crystal & symmetry & functional & result \\
\hline
orthorhombic Y$_4$Au$_3$Ga & Pmm2, No. 25 & r2SCAN meta-GGA & electrons per atom (filled shells, Y 4d) 2.0; band centre from the Fermi level (filled shells, Y 4d) -2.22 eV; electrons per atom (filled shells, Au 5d) 9.5; band centre from the Fermi level (filled shells, Au 5d) -5.13 eV; electrons per atom (filled shells, Ga 4s) 1.2; band centre from the Fermi level (filled shells, Ga 4s) -6.21 eV \\
tetragonal NaAg$_2$LuF$_8$ & I422, No. 97 & r2SCAN meta-GGA & mean spins with what they induce (Ag) 1 μB \\
Ti2PdSb & P4/mmm & r2SCAN meta-GGA & calculated band gap 0.0 eV \\
triclinic C$_{13}$H$_{10}$Cl$_2$O$_3$S & P$\bar{1}$, No. 2 & r2SCAN+rVV10 & hole mass (at 18° from a) 8.9 m_e; hole mass (at 17° from [011]) 24 m_e; hole mass (at 23° from b) 46 m_e \\
monoclinic C$_{14}$H$_{11}$N$_3$O$_4$ & P2$_1$, No. 4 & HSE06 hybrid DFT & calculated least direct gap 3.20 eV; calculated band gap with spin-orbit coupling 3.03 eV \\
orthorhombic Sr$_2$CaRh & Cmcm, No. 63 & r2SCAN+rVV10 & plasma frequency 2.85 eV; rms Fermi velocity 4.13 ×10⁵ m/s; resistivity times mean free path 26.3 ×10⁻¹⁶ Ω m²; lowest plasma frequency 2.58 eV; highest plasma frequency 3.31 eV; resistivity times mean free path along best axis 19.6 ×10⁻¹⁶ Ω m² \\
monoclinic Li$_6$B$_4$O$_9$ & P2$_1$/c, No. 14 & r2SCAN meta-GGA & hole mass (at 7° from the normal to the ab plane) 8.3 m_e; hole mass (at 7° from a) 14 m_e \\
Ta3Be2B4 & C2/m & r2SCAN meta-GGA & plasma frequency 5.87 eV; rms Fermi velocity 8.69 ×10⁵ m/s; resistivity times mean free path 12.9 ×10⁻¹⁶ Ω m²; lowest plasma frequency 5.67 eV; highest plasma frequency 5.97 eV; resistivity times mean free path along best axis 12.1 ×10⁻¹⁶ Ω m² \\
monoclinic La$_2$Ir$_2$Al$_3$ & C2/m, No. 12 & r2SCAN meta-GGA & reflectance (450 nm) 46 %; reflectance (550 nm) 46 %; reflectance (633 nm) 52 %; reflectance (650 nm) 52 % \\
orthorhombic TlAuPuSe$_3$ & Cmcm, No. 63 & r2SCAN+rVV10 & effective density of valence states at 300 K 4.1e+19 per cm³; distance to the next valence band of its spin 0.01 eV; distance to the valence top of the other spin 0.10 eV \\
hexagonal LaCuO$_2$ & P6$_3$/mmc, No. 194 & r2SCAN meta-GGA & field gradient Vzz (La) 24.4 ×10²¹ V/m²; field gradient's asymmetry (La) 0.00; quadrupole coupling size (La) 121 MHz; highest NQR line (La) 26.0 MHz; field gradient Vzz (Cu) -9.58 ×10²¹ V/m²; field gradient's asymmetry (Cu) 0.00 \\
monoclinic Pr$_8$C$_8$Cl$_5$ & P2$_1$/c, No. 14 & r2SCAN meta-GGA & mean Bader basin volume (Pr) 21.1 Å³; mean Bader basin volume (C) 15.4 Å³; mean Bader basin volume (Cl) 28.8 Å³ \\
La3PdAl3Si2 & P-62m & r2SCAN meta-GGA & shear modulus 34.6 GPa; Young's modulus 90.3 GPa; Poisson ratio 0.30; density 5.46 g/cm³; hydrostatic bulk modulus 75.3 GPa; universal anisotropy index 3.3 \\
monoclinic Cs$_2$Na$_3$TlO$_4$ & P2$_1$/c, No. 14 & r2SCAN meta-GGA & elastic constant (C46) 3.6 GPa \\
orthorhombic Cu$_2$PtGa & Pmmn, No. 59 & r2SCAN meta-GGA & mean Bader charge (Cu) 0.15 e; mean Bader charge (Pt) -0.91 e; mean Bader charge (Ga) 0.62 e \\
monoclinic BaAgInP$_2$ & C2/m, No. 12 & r2SCAN+rVV10 & field gradient Vzz (In) 10.2 ×10²¹ V/m²; field gradient's asymmetry (In) 0.43; quadrupole coupling size (In) 190 MHz; highest NQR line (In) 31.2 MHz \\
orthorhombic Rb$_2$CdCl$_3$F & Immm, No. 71 & r2SCAN+rVV10 shifted to the HSE06 gap & refractive index at long wavelengths 1.64; electronic permittivity 2.67; refractive index at 589 nm 1.66; birefringence at long wavelengths 0.052; birefringence at 589 nm 0.056; Abbe number 46 \\
MgCdS2 & P1 & HSE06 hybrid DFT & calculated band gap 2.9 eV \\
inverse spinel Mg$_2$SnO$_4$ & Imma, No. 74 & r2SCAN meta-GGA & hole mass (along a) 1.1 m_e; hole mass (along c) 46 m_e \\
trigonal CsKSn$_2$Sb$_2$ & P3m1, No. 156 & r2SCAN + SOC & valence spin splitting 120 meV; conduction spin splitting 27 meV; conduction spin splitting coefficient α 0.92 eV Å \\
AgGaAl2 & C2/c & r2SCAN meta-GGA & volume 17 Å³/atom \\
triclinic C$_8$H$_{11}$N$_7$O$_5$ & P$\bar{1}$, No. 2 & r2SCAN+rVV10 & volume 9 Å³/atom \\
monoclinic Li$_3$DyEr$_2$Te$_6$ & C2/m, No. 12 & r2SCAN+rVV10 & electron density of states mass 1.1 m_e; effective density of conduction states at 300 K 2.8e+19 per cm³; distance to the next conduction band 0.40 eV; hole mass 0.58 m_e; hole density of states mass 2.0 m_e; effective density of valence states at 300 K 6.9e+19 per cm³ \\
orthorhombic GdScS$_2$I$_2$ & Pmm2, No. 25 & r2SCAN+rVV10 & largest spin moment within a sphere 6.95 μB \\